Calculated properties

[r2SCAN meta-GGA] Ni2La3Ge2 (100) surface (#71), 8.5 Å thick film: WF = 3.12 eV